DFT results

| Compound | Case | Functional | Remark | Energy of the transition state less that on the clean surface, both relative to the gas [eV] |
|---|---|---|---|---|
| the reaction NH3* → NH2* + H* on Ir(111) precovered with 1.2 (Cp) per nm² | 1.61 nm² cell | optB88-vdW//rev-vdW-DF2 | the same calculation in rev-vdW-DF2 missed its lab check on clean surfaces' barriers; the clean surface's cell may differ in width | 0.18 |
| reaction MoCp(CO)2(NO)* → Mo(cyclo[CCHCHCHCH])(CO)2(NO)* + H* on Mo(321) precovered with 10.8 NH per nm² | A = 1.67 nm² | r²SCAN+rVV10//rev-vdW-DF2 | the same calculation in rev-vdW-DF2 missed its lab check on clean surfaces' barriers; the barrier may be far too high, as the path may not begin at the reactant's lowest pose; it binds differently on the clean surface | 4.89 |